DFT results

Calculations on a surface W atom (bonded to 10 W, and to N and Sn of the adsorbate; 0.2 Å above the adsorbate-free surface's top heavy atom; one of 2 alike) beside intact adsorbed Sn(NMe2)4 on pristine tungsten (110) substrate (surface coverage 0.88 nm⁻²) with r2SCAN ΔSCF on r2SCAN+rVV10 geometries (remark: its lab check passed, but had no case like this; at best metastable, as a reacted form is lower) yield a core-level W 4f7/2 binding energy (from the Fermi level, calibrated to one measured line) of 31.35 eV, a core-level W 4f7/2 binding-energy shift (relative to the substrate's own line) of -0.04 eV, an initial-state part of the W 4f7/2 shift (relative to the substrate's own line) of 0.12 eV and a final-state (screening) part of the W 4f7/2 shift (relative to the substrate's own line) of -0.16 eV.